First-principles data

An O atom (bonded to 3 In; 3.01 Å from the defect) at an O vacancy holding one H (charge -1; as H on metal; the missing O was bonded to 1 In and 2 Ga; nearest metals In at 1.7 Å, Ga at 1.9 Å, Ga at 2.4 Å, In at 3.2 Å and Ga at 3.4 Å) in non-crystalline In-Ga oxide of metal composition In:Ga = 2:1 was studied in LAK on r2SCAN geometries (remark: such values missed their lab check; a learned potential made the glass; it may ionize in a larger cell; metals trap two of the electrons, and in HSE06 such forms are almost never as stable as charge +1), where its electric quadrupole coupling constant C_Q of the O-17 nucleus equals 5.36 MHz.

gaseous GeEt3 (name: triethylgermanium) was studied in G0W0@ωB97X-D3(BJ)//ωB97X-D3(BJ) (remark: not checked against measurements), where its negative of the energy of occupied level 13 relative to vacuum, counted from the highest, degenerate levels grouped equals 16.2 eV, its negative of the energy of occupied level 14 relative to vacuum, counted from the highest, degenerate levels grouped equals 20.0 eV, its negative of the energy of occupied level 15 relative to vacuum, counted from the highest, degenerate levels grouped equals 20.5 eV, its negative of the energy of occupied level 16 relative to vacuum, counted from the highest, degenerate levels grouped equals 23.8 eV and its negative of the energy of occupied level 17 relative to vacuum, counted from the highest, degenerate levels grouped equals 24.2 eV.

A surface N atom (bonded to 3 Ti; accepting an H bond from N; 0.1 Å below the adsorbate-free surface's top heavy atom) beside reacted NH2 (turned into NH3 (with H from the slab, with no bond to the surface)) on fully NH-covered TiN(111), with NH on the N sites that continue the bulk lattice (coverage 1.08 per nm²) was studied in RPBE ΔSCF on r2SCAN+rVV10 geometries (remark: its lab check passed, but had no case like this; an idealized termination; other products may be lower), where its N 1s core-level binding energy relative to EF (calibrated against one experimental peak) equals 395.65 eV and its XPS chemical shift of N 1s from the substrate component equals -1.56 eV.

Y_{Zr}–C_{O} in ordered Hf₀.₅Zr₀.₅O₂ (#7) (polar orthorhombic phase, Hf and Zr in alternate (001) planes, charge +2, spin 1/2, on the O site with 2 Hf and 2 Zr at a mean 2.19 Å, about C1 symmetry, nucleus: Y with 7 O at 2.11 to 2.82 Å, part of the defect, 3.3 Å from the atom with the most spin) was studied in PBEsol on HSE06 geometries (remark: the isotropic part lacks core polarization), where its isotropic part of the ⁸⁹Y hyperfine tensor equals 0.35 MHz and its Y-89 axial HFCC b (A∥ = a_iso + 2b) equals -0.07 MHz.

Within r²SCAN, Ru at the coincidence boundary between Mo (110) and Ti (0001) (one solute atom per 1.05 nm², matched at 15:14 surface cells, rotated by 0.4°, Ti strained by 1.4% and -0.6%) (remark: not checked against measurements; an idealized interface, with no sites tried inside the Ti; the partner has distorted; may depend strongly on the coverage; a lower, rearranged form isn't counted; the host has moments that may be an artifact) is found to have an energy of segregation to the free titanium fracture surface from substitutional solution in bulk molybdenum (negative when exothermic) of -0.75 eV.

Within PBEsol on r2SCAN geometries, a Cd_{Al} center in cubic ScAl (#221) (remark: not checked against measurements) is found to have a solution energy of Cd relative to bulk Cd and bulk Al of 0.31 eV.

A (0001)-oriented surface of hexagonal tantalum nitride (TaN) (#189) (ε-phase structure, 17.5 Å slab, relaxed in the 1×1 cell, a cut that shares one atomic plane's atoms between the two sides, with N outermost on one side and Ta and N on the other, on the side cut with Ta and N outermost, for the outermost N atom) was studied in r²SCAN (remark: r2SCAN probably overstates the clean faces' magnetism), where its outward displacement from the ideal bulk position equals -0.15 Å, its magnitude of the lateral shift from the unrelaxed bulk position equals 0.08 Å, its QTAIM atomic charge equals -1.50 e, its shortest N-Ta interatomic distance equals 1.942 Å and its local magnetic moment equals 0.00 μ_B.

Within RPBE-D3//r2SCAN+rVV10, SiH3(NMe2) adsorbed on Si(111), with one F on each top Si atom (coverage 0.87 per nm², intact) (remark: not checked against measurements; an idealized termination) is found to have an E_ads (negative for stable adsorption) of -0.27 eV.

W migration in bulk fcc Rh was studied in RPBE (remark: the same calculation in r2SCAN missed its lab check), where its migration energy of the substitutional tungsten–rhodium vacancy complex equals 2.28 eV.

Within r2SCAN with semicore states, a Zn atom (bonded to 4 O at 1.90 to 2.03 Å) (the lower in coupling of 2 such) in amorphous In-Zn oxide (In:Zn = 1:3) (defect-free, quenched sample 7) (remark: such values missed their lab check; a learned potential made the glass; the sign means little, as η is near 1) is found to have a nuclear quadrupole coupling constant C_Q of ⁶⁷Zn of -15.6 MHz.

Within r2SCAN+rVV10, the band of the O-H stretch of weakly hydrogen-bonded OH bonded to Si (the 2nd highest in wavenumber of 3 such; one mode per cell) at the reacting site after the step O-H* + HfI4 → O-HfI3* + HI on alpha-cristobalite SiO₂ (101) surface carrying 4.9 × 10¹⁴ single silanols/cm² (1.6 nm² cell) (remark: not checked against measurements; the product may have lower forms) is found to have an IR intensity per cell with the field normal to the surface of 130 km/mol.

Within r²SCAN, V_N near the Si₃N₄/GaN(1-100) interface (1.6 Å into the GaN from interface 2, at a site bonded to 4 Ga) (remark: one site in one model; the same calculation in HSE06 missed its lab check) is found to have a defect transition level (+1/0) above EV of GaN of 2.25 eV and a defect transition level (0/-1) above EV of GaN of 2.36 eV.